Simulation summary

Compound  System  Functional  Remark  Result
N(Ga)2(Al) dangling-bond defect near the interfaces of Si3N4 with the polar faces of Al0.25Ga0.75N  1.1 Å into the Al0.25Ga0.75N from interface 2, the N face, (000-1), of Al0.25Ga0.75N against Si3N4  DFT (r2SCAN)  one site in one model; the same calculation in HSE06 failed its lab check on Si and SiC  0/-1 trap level above the Al0.25Ga0.75N valence band edge 1.02 eV
Ga dangling bond (backed by three N) with Si in place of the Ga near the interface of SiO2 on the polar faces of Al0.25Ga0.75N  0.6 Å into the Al0.25Ga0.75N from interface 1, the metal face, (0001), of Al0.25Ga0.75N against SiO2  HISS  one site in one model; the same calculation in HSE06 missed its lab check  +1/0 trap level above the Al0.25Ga0.75N valence band edge 3.52 eV
Al2O3/Al0.25Ga0.75N(0001) interface with a nearby nitrogen vacancy  6.1 Å into the Al0.25Ga0.75N from interface 2, the N face, (000-1), of Al0.25Ga0.75N against Al2O3, at a site bonded to 1 Al + 3 Ga  TASK  one site in one model; the same calculation in HSE06 missed its lab check  +3/+1 trap level above the Al0.25Ga0.75N valence band edge 0.00 eV; +1/0 trap level above the Al0.25Ga0.75N valence band edge 2.91 eV; 0/-1 trap level above the Al0.25Ga0.75N valence band edge 3.16 eV